[r²SCAN] K2 O12 Os3 Ru1 in C2, osmium-189 Mössbauer spectra: mean IS (rel. to Ir-189 source) = -0.73 mm/s
[r2SCAN+rVV10] K1 Nb1 O4 Tl2 in Pmn21: K-site V_zz = 3.17 ×10²¹ V/m², asymmetry parameter η of the K EFG tensor = 0.88, magnitude of the K quadrupole coupling constant = 4.63 MHz, max. NQR freq. (K) = 2.59 MHz, Tl-site V_zz = -17.4 ×10²¹ V/m², asymmetry parameter η of the Tl EFG tensor = 0.52
[r2SCAN+U] NiGeTaO6 in P42nm: spin splitting between the valence band edges = 0.04 eV, conduction band edge splitting ΔE_c between spin channels = 2.00 eV
[r2SCAN+rVV10] Cs2AgCl3 in Pnma: electron effective mass m_n* (density of states) = 0.47 m0, effective density of states at the conduction band edge at 300 K = 8.1e+18 cm⁻³, gap to the next-higher conduction band = 0.50 eV, hole effective mass = 6.3 m0, effective hole mass for density of states calculations = 6.0 m0, N_v at 300 K = 3.7e+20 cm⁻³
[r²SCAN] MgZr2In3 in Cmmm: mean atoms-in-molecules (AIM) charge on Mg = 1.45 e, mean atoms-in-molecules (AIM) charge on Zr = 0.92 e, mean atoms-in-molecules (AIM) charge on In = -1.09 e
[r²SCAN] At1 O8 S2 Tl1 in C2/m: b-axis hole effective mass = 2.6 m0, effective mass of holes at 7° to the c-axis = 14 m0
[r²SCAN] Cu1 Ho1 Pb1 in P63mc: (ρλ)_max (worst transport axis) = 127 ×10⁻¹⁶ Ω m²
[r²SCAN] Cs2 Li2 O4 Si1 in P-1: C45 = -2.5 GPa, C46 = -1.0 GPa, C56 = -5.2 GPa